DFT results

* non-crystalline SiO<sub>2</sub> carrying 4.1 OH per nm² of surface, O atom (bonded to C and Hf; accepting an H bond from O; one of 4 alike) of intact adsorbed Hf(OiPr)4, coverage 0.34 per nm²: r²SCAN+rVV10 (remark: one small patch, and a learned potential made the glass; the surface is metastable, as it has a lower form; at best metastable, as a reacted form is lower) bond length O-C 1.42 Å, bond length O-Hf 2.00 Å, hydrogen-bond length from H to its acceptor (accepted from O) 1.67 Å, height above the adsorbate-free surface's top heavy atom 1.6 Å
* amorphous form of Ga<sub>2</sub>O<sub>3</sub>, O atom (bonded to 3 Ga; 2.81 Å from the defect) at an O vacancy holding two H (charge 0; as two H on metals; the missing O was bonded to 3 Ga; nearest metals Ga at 1.7 Å, Ga at 2.1 Å, Ga at 2.9 Å, Ga at 3.2 Å and Ga at 3.5 Å): LAK on r²SCAN geometries (remark: such values missed their lab check; a learned potential made the glass) quadrupole coupling C_Q of ¹⁷O 5.58 MHz
* F⁻-induced Sc–O bond scission in the Sc<sub>2</sub>O<sub>3</sub> model cluster ScF<sub>2</sub>(H<sub>2</sub>O)-OSc(OH)<sub>2</sub>(H<sub>2</sub>O) in water, 3 further explicit waters, etchant at 1 mol/L, a path on which the metal first binds the new group: LC-ωPBE-D3(BJ)/SMD//B3LYP-D4 (remark: this method missed its lab check; includes the metal's uptake of water; the metal may hold too few waters; forms with a further bridge, which can be much lower, were left out) Gibbs energy of the product complex relative to the separated reactants (25 °C) -60.0 kJ/mol
* amorphous In-Zn oxide (In:Zn = 1:1), O atom (bonded to 3 In and 1 Zn; 2.92 Å from the defect) at an O vacancy holding one H (charge +1; as H on metal; the missing O was bonded to 2 In and 2 Zn; nearest metals Zn at 1.9 Å, In at 2.1 Å, Zn at 2.6 Å, In at 3.0 Å and In at 3.6 Å): r2SCAN meta-GGA (remark: such values missed their lab check; a learned potential made the glass) quadrupole coupling C_Q of ¹⁷O -3.46 MHz, field-gradient asymmetry η 0.48
* transition state in the aqueous cleavage of the Ta-N bond of TaO(OH)2-NHTaO(OH)2 (a cluster model of the oxidised surface of a nitride of Ta) by OH⁻, 3 further explicit waters, etchant at 1 mol/L, hydrolysis; at this point: Ta-N breaks: ωB97M-V/SMD//B3LYP-D4 Ta-N Wiberg bond order (bond to the leaving group) 0.07
* amorphous Ga-Zn mixed oxide with a molar Ga-to-Zn ratio of 1:1, O atom (bonded to 1 Ga and 2 Zn; 3.72 Å from the defect) at an O vacancy (charge +2; the missing O was bonded to 2 Ga and 1 Zn; nearest metals Zn at 2.1 Å, Ga at 2.1 Å, Ga at 2.5 Å, Ga at 3.1 Å and Ga at 3.7 Å): r2SCAN meta-GGA (remark: such values missed their lab check; a learned potential made the glass; includes a lasting rearrangement of the glass) quadrupole coupling C_Q of ¹⁷O 5.27 MHz, field-gradient asymmetry η 0.60
* Pd substituted for one Si atom in the top plane of the Si-terminated MnP-type RhSi(011) surface, axes b < a < c: r²SCAN+rVV10 on rescaled rev-vdW-DF2 geometries (remark: the same calculation in rev-vdW-DF2 missed its lab check on pure metals) substitution energy (Pd taken from solid Pd, Si returned to solid Si) 1.95 eV, segregation energy (from the like site 4.2 Å deep, negative if this site is favored) -1.27 eV
* bare Ni(111), ordered monolayer of the phosphonic acid C11H23O3P (R-PO(OH)2 → RPO3H* + ½ H2, R = undec-10-enyl), 4.81 molecules per nm², 1 per cell: BEEF-vdW on rev-vdW-DF2 geometries (remark: not checked against measurements) reaction energy per molecule (from the uncoated surface and the gas, negative if favourable) -1.77 eV, work function of the uncoated surface 5.28 eV
* bare (110) surface of RuO<sub>2</sub>, ordered monolayer of the carboxylic acid C5H10O2 (R-COOH → RCOO* + H*, R = butyl, H* on a surface anion), 3.4 molecules per nm², 2 per cell: r²SCAN+rVV10 on rev-vdW-DF2 geometries (remark: this kind of calculation missed its lab check; r2SCAN+rVV10's magnetism here may be an artefact; such changes were mostly too negative; without spin, though the layer may be magnetic) change in work function on coating -0.67 eV
* heavily oxygen-doped BP (F-43m, 1.3×10²¹ dopant atoms/cm³ on 3.12% of the phosphorus sites), periodic array of neutral dopants, at the undoped r2SCAN lattice, site symmetry 3m, no spin-orbit coupling: TASK on r²SCAN geometries (remark: not checked against measurements) share of the conduction band edge on O 1.4 %, spin splitting of the conduction band edge (minority minus majority) -0.099 eV
* third intermediate in the aqueous cleavage of the Si-O bond of SiF3-OGa(OH)2(H2O) (a cluster model of a silicate of Ga) by HF with H3O⁺, 3 further explicit waters, etchant at 1 mol/L, its parts already together, associative path; at this point: adduct: B3LYP-D4/C-PCM Si-O distance (bond to the leaving group) 1.836 Å
* pristine tungsten (100) surface, one impact of a neutral 15 eV He atom, incident along the normal, on a line that passes 1.86 Å from W at the top and 1.91 Å from W at the top, slab at 0 K: r²SCAN molecular dynamics (remark: one trajectory, not a mean) kinetic energy of the atoms that stay (at the run's end, after 280 fs) 3.99 eV, gain in potential energy (at the run's end, after 280 fs) 9.53 eV, energy carried off by the damping that stands for the surrounding solid (at the run's end, after 280 fs) 1.63 eV
* the reaction CH3CH2I* → CH2CH2I* + H* on Mo(110) precovered with 10.7 CO per nm², 1.12 nm² cell: rev-vdW-DF2 (remark: this method missed its lab check on clean surfaces' barriers; the barrier may be too high, as the path starts above the reactants' lowest state; the clean surface's value is doubtful; further bonds break past the saddle) energy of the transition state less that on the clean surface, both relative to the gas 2.08 eV
* reaction SiH3N(CH3)2* → N(CH3)2* + SiH3* on Si-terminated PtSi(011) (axes b < a < c) precovered with 3.8 CH2CHCH2 per nm², 1.58 nm² cell: optB88-vdW//rev-vdW-DF2 (remark: the same calculation in rev-vdW-DF2 missed its lab check on clean surfaces' barriers; it binds differently on the clean surface) energy of the transition state less that on the clean surface, both relative to the gas 0.63 eV
* clean Ge(001)-(2×1), reaction B(CH3)3(g) → B(CH3)2* + CH3* (dissociative adsorption; the two halves go to the two atoms of one dimer) at whichever two nearby dimer atoms give the lowest path (bare Ge and bare Ge), 2.56 nm² cell: transition-state theory on HSE06-D3(BJ)//r²SCAN+rVV10 (remark: r2SCAN+rVV10 missed its lab check on barriers) log10 of the rate of crossing the barrier in s⁻¹ (from the gas at 1 Torr, per free site, 300 °C) -0.4, log10 of the rate of crossing the barrier in s⁻¹ (from the gas at 1 Torr, per free site, 400 °C) -0.3, log10 of the rate of crossing the barrier in s⁻¹ (from the gas at 1 Torr, per free site, 500 °C) -0.2, log10 of the rate constant of crossing the barrier in s⁻¹ (from the adsorbed state, 300 °C) 7.1, log10 of the rate constant of crossing the barrier in s⁻¹ (from the adsorbed state, 400 °C) 7.8, log10 of the rate constant of crossing the barrier in s⁻¹ (from the adsorbed state, 500 °C) 8.4
* cubic diamond (C), substitutional beryllium atom paired with a lattice vacancy, charge -3, spin 1/2, about Cs symmetry, nucleus: C with 4 C at 1.54 to 1.55 Å, 2.47 Å from the atom with the most spin, mean of 4 alike: PBEsol on HSE06 geometries (remark: not a gapped ground state in this method) isotropic ¹³C hyperfine coupling a 14.5 MHz, axial ¹³C hyperfine coupling b (A∥ = a + 2b) 2.08 MHz, net spin on the atom (in its Voronoi cell) 0.016 electrons